When W substituting for Sc at the Σ5 (310)[001] symmetric tilt grain boundary in L12 Al3Sc (substituting for Sc 0.4 Å from the boundary plane, one solute atom per 1.06 nm²) is calculated with DFT (r2SCAN) (remark: not checked against measurements), the solute binding energy relative to a substitutional site in bulk Al$_3$Sc, negative if bound is -0.07 eV.